Calculations on diffusion of Ru in the plane of the coincidence interface of Cu(111) with Si-terminated 3C-SiC(111) (13:9 lattice match, 13.9° rotation, strains of -1.4% and -1.4% in SiC) with DFT (r2SCAN) (remark: this method missed its lab check; an idealized interface; may depend on the cell's width) yield a substitutional ruthenium–copper vacancy pair energy relative to the most stable ruthenium state there of 0.94 eV.
Calculations on Br at the Σ3 (111)[1-10] symmetric tilt grain boundary in bcc Mo (substituting on the most compressed Mo site, one solute atom per 0.69 nm²) with DFT (r2SCAN) (remark: this method missed its lab check) yield a solute binding energy relative to a substitutional site in bulk Mo, negative if bound of -1.41 eV.
With hybrid DFT (HSE06), we obtain for a complex of oxygen-site fluorine and oxygen-site chlorine in monoclinic O$_{2}$Zr (P2$_{1}$/c) (charge +1, spin 1/2, on the O site with 3 Zr at a mean 2.09 Å and the O site with 3 Zr at a mean 2.09 Å, about C1 symmetry, nucleus: Zr with 7 O at 2.05 to 2.26 Å, 3.23 Å from the atom with the most spin) (remark: hardly checked against measurements for such a metal; the orbital term is left out, and may be large; the isotropic part lacks core polarization) a Zr-91 spin-dipolar hyperfine constant A$_{dip}$ (A∥ = A$_{iso}$ + 2A_dip) of -0.84 MHz.
With DFT (r2SCAN), we obtain for cleavage on the (0001) plane of Sb (R-3m) (A7 structure, cut between atomic planes 2.37 Å apart) (remark: not checked against measurements) a relaxed cleavage energy (sum over both faces, 1×1 cell) of 0.298 J m⁻², a rigid decohesion energy (sum over both surfaces, no relaxation) of 0.298 J m⁻², a σ$_{max}$ of the rigid traction–separation curve of 1.53 GPa, a displacement jump at peak traction of 0.6 Å and a rigid W$_{sep}$ per broken bond of 0.10 eV.
Calculations on the band of the bend of OH bonded to Ga (mixed with the bend of OH bonded to two Zn; the higher in wavenumber of 2 such; one mode per cell) at the reacting site before the step O-H* + O-AlMe2* → (O)2AlMe* + CH4 (earlier: AlMe3 monomer binds at O-H and loses Me as CH4) on a-InGaZnO$_{4}$ surface at a coverage of 6.9 OH/nm² (1.2 nm² surface cell) with DFT (PBEsol) (remark: not checked against measurements; one small patch, and a learned potential made the glass) yield an infrared band strength per cell for out-of-plane polarisation of 1.8 km/mol.
Calculations on the aqueous cleavage of the Si-Si bond of SiH(OH)2-SiH3 (a cluster model of silicon) by HF with H3O⁺ (3 further explicit waters, etchant at 1 mol/L, its parts already together, an alternative to the lowest path found, associative path) with ωB97M-V/C-PCM//B3LYP-D4 (remark: this method missed its lab check) yield a Gibbs energy of activation at 25 °C taken as the largest increase from the reactants or any preceding minimum of 122.5 kJ/mol.
Calculations on intact adsorbed aniline on bare 4H-SiC(11-20) (coverage 0.93 per nm²) with r²SCAN on r²SCAN+rVV10 geometries yield an adsorbate-induced vacuum level shift relative to the adsorbate-free surface of -1.16 eV.
With DFT (r2SCAN), we obtain for Nb migration by the vacancy mechanism in Ti2CN (I41/amd) (an ordered alloy, on Ti's site, paired with a vacancy of Ti) (remark: this method missed its lab check) an activation energy of diffusion at a fixed vacancy concentration of 4.53 eV.
With LDA on r²SCAN+rVV10 geometries, we obtain for a free-standing (0001) film of 4 cation layers cut from hexagonal (P-3m1) La2O3 (indexed on a 3.9 × 3.9 × 6.1 Å cell, 2×2 cell, with 3 HF taken up on each face per 53 Å² cell) (remark: not checked against measurements; the film left that phase as it relaxed, and what it became depends on the search; the phase may yet survive in DFT; sensitive to the arrangement of H) an absolute value of the vacuum-level discontinuity across the film of 0.00 eV.
With hybrid DFT (HSE06), we obtain for a complex of the beryllium interstitial and gallium-site manganese in hexagonal GaN (charge +1, spin 5/2, about Cs symmetry, nucleus: Ga with 4 N at 1.88 to 2.03 Å and 1 Be at 2.27 Å, 3.6 Å from the atom with the most spin, mean of 2 alike) (remark: the isotropic part lacks core polarization) an A$_{iso}$(⁶⁹Ga) of 8.74 MHz and a Ga-69 dipolar hyperfine constant A$_{dip}$ (A∥ = A$_{iso}$ + 2A_dip) of 0.58 MHz.
With HSE06 on r²SCAN geometries, we obtain for a Zn atom (bonded to 4 O; 2.56 Å from the defect) at interstitial H (charge +1; as a hydroxyl; nearest metals In at 2.4 Å, Zn at 2.6 Å, In at 2.6 Å, In at 2.9 Å and Ga at 3.0 Å) in amorphous 3:1:1 indium-gallium-zinc oxide (remark: such values missed their lab check; a learned potential made the glass) a QCC C_Q for Zn-67 of -16.0 MHz.
Calculations on InP (F-43m) with Ca on 6.25% of the In sites (1.2×10²¹ cm⁻³) (periodic array of neutral dopants, at the undoped r2SCAN+rVV10 lattice, no spin-orbit coupling) with LAK on r²SCAN geometries (remark: not checked against measurements) yield an E$_{VBM}$ − E$_{F}$ of the pure host at equal hole concentration with a homogeneous compensating background charge of 0.256 eV.
With RPBE//rev-vdW-DF2, we obtain for the SiH$_{2}$I$_{2}$* → SiH$_{2}$I* + I* step on IrSi(011) with Si termination, axes b < a < c, and 19.1 Ir per nm² preadsorbed (supercell area of 1.57 nm²) (remark: the surface itself rearranges; an adsorbed state may be short-lived; the saddle is mainly another motion than the bond's breaking) an E$_{TS}$ − E(separately adsorbed products) of 2.14 eV.
Calculations on an interstitial O2 molecule in amorphous Ga-Zn oxide (Ga:Zn = 2:1) (mean over sites beside voids) with HISS (remark: a learned potential made the glass; not checked against measurements, and a related check on crystals missed) yield an effective correlation energy U of 0.15 eV.
With DFT (r2SCAN), we obtain for aluminum-site carbon in corundum (Al$_{2}$O$_{3}$) (spin-polarized, total moment 1 μB at charge state 0 and 0 μB at charge state -1) (remark: it has rearranged away from the named sites; such values missed their lab check) a ΔE$_{rel}$ at q = 0, initial geometry q = -1 of 2.68 eV, a Huang-Rhys parameter for charge state 0, from the relaxed geometry of charge state -1 of 47, an accepting-mode phonon energy ħΩ for charge state 0, along the 0/-1 configuration coordinate of 53 meV, a ΔE$_{rel}$ at q = -1, initial geometry q = 0 of 2.65 eV, a Huang-Rhys parameter for charge state -1, from the relaxed geometry of charge state 0 of 36 and an accepting-mode phonon energy ħΩ for charge state -1, along the 0/-1 configuration coordinate of 70 meV.
Calculations on the silicon interstitial in cubic AsGa (charge-neutral) with DFT (r2SCAN) (remark: its structure depends on the supercell's size) yield a shortest Si–Ga interatomic distance of 2.36 Å, a radial force constant of the shortest Si–Ga pair of 8.4 eV/Å², a shortest Si–As interatomic distance of 2.37 Å, a radial force constant of the shortest Si–As pair of 7.2 eV/Å², an interatomic distance r_Si–Ga (2nd nearest Ga) of 2.40 Å and a Si–Ga stretching force constant for the 2nd nearest Ga atom of 7.2 eV/Å².